sodium monoxide in P42/mnm was studied in MACE-MPA-0 (machine-learned potential), where its formation energy from the elements equals -1.27 eV atom⁻¹. In the lab, Na2O (Fm-3m) shows a formation enthalpy of -414.22 kJ/mol, or -1.431 eV/atom (298.15 K).
RuGe2 in P4/mmm was studied in HSE06 hybrid DFT (remark: doubtful: it includes the strain energy of another functional's geometry), where its formation energy from the elements equals -0.28 eV atom⁻¹.